DFT results

Q: What does r2SCAN give for V5Bi3O14 (No. 8)?
A: The largest spin moment on one atom is 1.350 μB.